Simulation summary

compound & case & method & remark & ⁶⁹Ga isotropic hyperfine coupling [MHz] & anisotropic part (A∥ − a$_{iso}$)/2 of the ⁶⁹Ga hyperfine interaction [MHz] \\
\hline
zinc-blende gallium(III) arsenide & N$_{As}$–Ga$_{As}$, charge +1, spin 1/2, about C1 symmetry, nucleus: Ga with 3 As at 2.43 to 2.45 Å and 1 Ga at 2.56 Å, 2.56 Å from the atom with the most spin & PBEsol on HSE06 geometries & the isotropic part lacks core polarization & 213 & 46.8 \\
hexagonal gallium(III) nitride & S$_{N}$–Li$_{Ga}$, charge 0, spin 1/2, about Cs symmetry, nucleus: Ga with 4 N at 1.92 to 1.97 Å, 1.97 Å from the atom with the most spin & r2SCAN on HSE06 geometries & the isotropic part lacks core polarization; in a test radical the isotropic part was over 25% off the all-electron value & -99.5 & 2.55 \\
monoclinic gallia & point defect Be$_{Ga}$, charge +1, spin 1, on the Ga site with 4 O at a mean 1.84 Å, about C1 symmetry, nucleus: Ga with 4 O at 1.81 to 1.93 Å, 3.37 Å from the atom with the most spin & HSE06 hybrid DFT & a lower, rearranged state exists; the isotropic part lacks core polarization & -33.2 & -0.55 \\
cubic gallium(III) phosphide & Zn$_{Ga}$–Zn$_{Ga}$, charge -1, spin 1/2, about C2v symmetry, nucleus: Ga with 4 P at 2.34 to 2.37 Å, 4.5 Å from the atom with the most spin, mean of 4 alike & PBEsol on HSE06 geometries & probably depends on the cell's size; the isotropic part lacks core polarization & -10.8 & -0.48 \\